Computed values

Q: What does ωB97X-D3(BJ) give for gaseous SiMe2(SiH3) (name: dimethyl(silyl)silicon)?
A: The energy of zero-point vibrations is 2.692 eV.

Q: What does r2SCAN+rVV10 give for an unsupported (011) nanosheet comprising 8 cationic layers of orthorhombic Pca21-HfO2 (polar c axis, 1×2 supercell, 1 F⁻ adsorbed on the positive surface and as many O replaced by F on the negative surface per 74 Å² cell) (remark: not checked against measurements)?
A: The layer-resolved ECoN, cation layer 1 from the positive (P+) polar surface is 5.7, the layer-resolved ECoN, cation layer 2 from the positive (P+) polar surface is 6.5, the layer-resolved ECoN, cation layer 3 from the positive (P+) polar surface is 6.4, the layer-resolved ECoN, cation layer 4 from the positive (P+) polar surface is 6.7, the layer-resolved ECoN, cation layer 5 from the positive (P+) polar surface is 6.5 and the layer-resolved ECoN, cation layer 6 from the positive (P+) polar surface is 6.3.

Task: estimate the DFT-PBEsol result for V_O in TaN(001)/a-HfO2/TaN(001) with 4.8×10¹⁴ cm⁻² extra O (interface 1, 2.0 Å from the electrode's outermost plane, site bonded to 2 Hf and 1 Ta, 8.0×10¹³ /cm²) (remark: one site in one model; includes another atom's leaving its site; only metastable here; not checked against measurements).
Answer: E_form (E_F = electrode Fermi level, μ referenced to molecular O2) 5.00 eV, scavenging energy for moving this site's O into an existing N vacancy in the electrode (negative = favourable) 3.06 eV and energy to move O from this site to the nearer interface (negative if favorable) 1.78 eV

Q: What does r2SCAN+rVV10 give for one NH3 molecule in FSG (SiOF) with 7 at.% F (modeled as Si36F8O68) (guest at the saddle point in one glass model's migration bottleneck, inside a ring with 8 Si and 8 O members, centred 1.71 Å from the nearest atom before gas insertion, tightest contact H to O 2.15 Å) (remark: the glass is a bond-switching model; a lower path may be missing)?
A: The 7th highest harmonic frequency of the guest (host atoms fixed) is 440 cm^-1, the 8th highest harmonic frequency of the guest (host atoms fixed) is 390 cm^-1, the 9th highest harmonic frequency of the guest (host atoms fixed) is 310 cm^-1, the 10th highest harmonic frequency of the guest (host atoms fixed) is 280 cm^-1 and the 11th highest harmonic frequency of the guest (host atoms fixed) is 230 cm^-1.

Task: estimate the CCSD(T)//ωB97X-D3(BJ) result for the process e⁻ + AlCl(AsH3) → AlCl⁻ + AsH3 (DEA, gas phase) (remark: not checked against measurements).
Answer: thermochemical reaction threshold ΔE(0 K) -0.10 eV

Q: What does r2SCAN on PBEsol geometries give for antisite disorder in ScAl (space group Pm-3m) (long-range order parameter 0.75, where 1 is ordered and 0 random) (remark: run without spin, though such a defect may be magnetic)?
A: The N(E_F) is 0.68 states/(eV atom) and the total energy per atom referenced to the perfect lattice is 0.095 eV/atom.

Q: What does DFT (r2SCAN) give for an O atom (bonded to 1 Ga and 2 Zn; 3.29 Å from the defect) at an O vacancy holding one H (charge +1; as H on metal; the missing O was bonded to 2 Ga and 1 Zn; nearest metals Ga at 1.9 Å, Ga at 2.0 Å, Ga at 3.2 Å, Ga at 3.3 Å and Zn at 3.5 Å) in Ga-Zn-O in the amorphous phase (Ga:Zn at. ratio 5:1) (remark: not checked against measurements; a learned potential made the glass; without the cell's charged background, about 0.2 eV higher per unit of positive charge; with the core hole its sign may differ)?
A: The O 1s binding energy shift in the initial-state approximation, relative to the O mean in the pristine film is -0.53 eV and the initial-state contribution to the O 1s binding energy shift, referenced to the same atom with no defect present is -0.02 eV.

Q: What does transition-state theory on r2SCAN+rVV10 give for bis(ethylcyclopentadienyl)ruthenium adsorbed on a full inhibitor layer of (dimethylamino)trimethylsilane (bound by SiMe3(NMe2) + H* → SiC3H9* + C2H7N; 3.4 per nm²) on Si(100)-(2×1):OH,H (one pair per dimer, OH confined to one side of the dimer row) (1.18 nm² surface unit cell, gas-phase pressure of 10 Pa) (remark: not checked against measurements; crowded by its periodic images; with estimated vibrations)?
A: The log10 θ_eq of the intact molecule at 250 °C, neglecting reactions is -8.8.

Task: estimate the DFT (r2SCAN) result for 3C-SiC (space group F-43m) doped with 1.8×10²¹ cm⁻³ P occupying 3.7% of the C sites (periodic neutral impurities, r2SCAN lattice of the undoped host, spin-orbit coupling neglected) (remark: the same calculation in HSE06 missed its lab check).
Answer: rigid-band electron optical effective mass of the undoped host at equal carrier density 0.381 m_0 and unscreened plasmon energy of the undoped host at matched electron density in the rigid-band approximation (RBA) 2.55 eV

Task: estimate the LAK on r2SCAN geometries result for a metal with a share of the trapped electrons at an O vacancy (charge 0) in amorphous phase of InGaZnO4 (3 K/ps quench) (remark: such values missed their lab check; a learned potential made the glass; some sites may ionize in a larger cell; some sites include a lasting rearrangement of the glass).
Answer: magnitude of the ⁶⁷Zn quadrupole coupling constant C_Q, averaged over 11 sites where the metal is Zn 16.6 MHz, smallest absolute ⁶⁷Zn quadrupole coupling constant C_Q among 11 sites occupied by Zn 11.2 MHz, largest absolute ⁶⁷Zn quadrupole coupling constant C_Q among 11 sites occupied by Zn 23.7 MHz and 1σ width of the distribution of zinc-67 quadrupolar coupling (C_Q) magnitudes over 11 Zn sites 4.3 MHz

Task: estimate the PBEsol on HSE06 geometries result for a silicon–oxygen divacancy in N2OSi2 (space group Cmc2_1) (q = 0, S = 1, approximate C1 symmetry) (remark: the ground state is unsure).
Answer: summed spin population Σρ(N) 1.88 electrons, summed spin population Σρ(O) 0.04 electrons and summed spin population Σρ(Si) 0.08 electrons

Q: What does one-shot HSE06 on r2SCAN+rVV10 orbitals and geometries give for a freestanding (11-20)-oriented α-Al2O3 (corundum structure, R-3c) film 6 cation layers thick (indexed in a 4.8 × 4.8 × 13.0 Å basis, double-sided HF adsorption, 4 per side per 36 Å² cell) (remark: not checked against measurements)?
A: The specific surface energy (mean of both faces, relative to the crystal and free HF at 0 K) is -1.13 J m⁻², the energy relative to bulk corundum (α phase, R-3c) and isolated HF at 0 K is -208.4 meV per cation and the energy of adsorption on the initially bare film, per HF (negative when energetically favoured) is -1.805 eV.

Q: What does ωB97M-V//ωB97X-D3(BJ) give for the gas-phase dissociative electron attachment e⁻ + GeCl4(NH3) → GeCl4⁻ + NH3 (remark: not checked against measurements)?
A: The thermochemical reaction threshold ΔE(0 K) is -1.79 eV.

Q: What does r2SCAN + a Boltzmann size-effect model give for tetragonal PSn ((001) single crystal, transport along [100], fully diffuse surface scattering (p = 0)) (remark: not checked against measurements; its bulk resistivity comes from a calculation that missed its lab check)?
A: The square-wire resistivity at 295 K and 5 nm linewidth is 23.6 uOhm cm, the square-wire resistivity at 295 K and 10 nm linewidth is 14.7 uOhm cm and the square-wire resistivity at 295 K and 20 nm linewidth is 10.2 uOhm cm.

Task: estimate the HSE06 on r2SCAN geometries result for an H atom (neighbours Ga at 1.52 Å (which has 4 O); nearest O at 2.35 and 2.52 Å) at an O vacancy holding one H (charge 0; as H on metal; the missing O was bonded to 3 Ga; nearest metals Ga at 1.8 Å, Ga at 1.8 Å, Ga at 2.5 Å, Ga at 3.1 Å and Ga at 3.4 Å) in amorphous Ga2O3 (remark: a learned potential made the glass; this form is never the stable one in HSE06).
Answer: s contribution to the local spin moment in the PAW sphere 0.007 electrons

Q: What does LAK give for La2PbPd2 (space group P4/mbm) (crystal structure from r2SCAN)?
A: The ρ₀λ product along a (constant mean free path approximation) is 22.7 ×10⁻¹⁶ Ω m², the c-axis ρ₀λ figure of merit in the constant-mean-free-path approximation is 18.0 ×10⁻¹⁶ Ω m² and the resistivity × mean free path (constant MFP, based on direction-averaged conductivity) is 20.9 ×10⁻¹⁶ Ω m².

Task: estimate the r2SCAN+rVV10 result for the reaction SiH3CH3(g) → SiH2CH3* + H* (dissociative adsorption; SiH2CH3 goes to the C atom and H to the Si atom) at the two atoms of one dimer (bare Si and bare C) on clean Si(001)-(2×1) (slab model with a 2.36 nm² lateral cell).
Answer: zero-point vibrational contribution to the activation energy out of the adsorbed precursor state 0.00 eV, zero-point energy correction to the transition-state energy relative to the separated reactants 0.03 eV, ZPE contribution to the adsorption energy of the precursor state before reaction 0.03 eV and zero-point correction to ΔE_rxn, from the separated reactants to the product 0.06 eV

Task: estimate the transition-state theory on rev-vdW-DF2//r2SCAN+rVV10 result for the reaction N-[C3H7Cl2Si]* + Ru(EtCp)2 → N-Ru(EtCp)* + [C3H7Cl2Si]EtCp (Ru(EtCp)2 = bis(ethylcyclopentadienyl)ruthenium) at a full inhibitor layer of trichloro(propyl)silane (bound by Si(nPr)Cl3 + H* → SiC3H7Cl2* + HCl; 2.6 per nm²) on amorphous Si3N4 with 4.3 NH2 and 4.3 NH per nm² (1.16 nm² cell, gas at 10 Pa) (remark: not checked against measurements; from a constrained structure, not a true saddle; its edge-sharing tetrahedra may be unusually reactive; one patch of a glass that a learned potential made; the final products' energy is unknown; the slab has a lower form; with estimated vibrations).
Answer: log10(net TOF / s⁻¹) at 150 °C, without competing reactions -65.3, log10(net TOF / s⁻¹) at 250 °C, without competing reactions -53.1 and log10(net TOF / s⁻¹) at 350 °C, without competing reactions -44.8

Q: What does r2SCAN on r2SCAN+rVV10 geometries give for a surface Ru atom (bonded to 9 Ru, and to O of the adsorbate; 0.1 Å above the adsorbate-free surface's top heavy atom; one of 2 alike) beside intact adsorbed MoO2Cl2 on bare Ru(0001) (coverage 0.99 per nm²) (remark: partly dissociated, with a bond stretched by over 18%; at best metastable, as a reacted form is lower)?
A: The ground-state Bader charge of Ru is 0.15 e and the QTAIM charge of Ru in the presence of the core hole, including the hole's charge is -0.14 e.

Task: estimate the ωB97M-V//r2SCAN+rVV10 result for the ligand transfer F* + SiCl4 → Cl* + SiFCl3, which hands Cl to a top Zr atom (originally bonded to 6 F) on β-ZrF4 (100) surface (periodic surface cell, 1.54 nm² in area) (remark: not checked against measurements).
Answer: E_ads before reaction (negative = bound) -0.57 eV, reaction energy before product desorption, relative to the separated reactants -0.71 eV and net reaction energy including product desorption, relative to the separated reactants, for the lowest-energy surface form found -0.25 eV

Task: estimate the hybrid DFT (HSE06) result for interstitial O in a stack of monoclinic HfO2(010) sandwiched between TiN(001) electrodes (at a depth of 2.3 Å into the electrode from interface 1, 9.4×10¹³ cm⁻²) (remark: one site in one model; the defect moves or rebonds away from this site; not checked against measurements).
Answer: E_form (E_F = electrode Fermi level, μ referenced to molecular O2) 0.37 eV

Q: What does r2SCAN-D4//ωB97X-D3(BJ) give for the gas-phase protolysis Ir(MeCp)(cod) + HCl → Ir(cod)Cl + MeCpH (MeCpH: 1-methylcyclopentadiene, cod: 1,5-cyclooctadiene) (remark: the same calculation in ωB97M-V missed its lab check on transition metals' reaction enthalpies)?
A: The Δ_rH(298 K) is 89.1 kJ mol⁻¹.

Q: What does r2SCAN-D4//ωB97X-D3(BJ) give for the reaction ReOF(g) → ReF(g) + O(g) (remark: not checked against measurements; a ground state's spin is unsure)?
A: The BDE at 0 K is 7.16 eV.

Q: What does LC-ωPBE-D3(BJ)/SMD//B3LYP-D4 give for the aqueous cleavage of the Si-O bond of Si(OH)3-OSi(OH)3 (a cluster model of SiO2) by HF2⁻ (2 further explicit waters, etchant at 1 mol/L, associative path) (remark: this method missed its lab check)?
A: The free energy of the pre-reaction complex with respect to the isolated reactants at 25 °C is -4.8 kJ mol⁻¹, the Gibbs free energy of the first transition state (Si-F bond formation) relative to the separated reactants at 25 °C is 40.1 kJ mol⁻¹, the ΔG(INT) vs. separated reactants (adduct, 25 °C) is 22.6 kJ mol⁻¹, the Gibbs free energy of TS2 (Si–O bond cleavage with H transfer) relative to the separated reactants at 25 °C is 34.3 kJ mol⁻¹ and the Gibbs energy ΔG of the post-reactive complex relative to the reactants at infinite separation (25 °C) is 5.4 kJ mol⁻¹.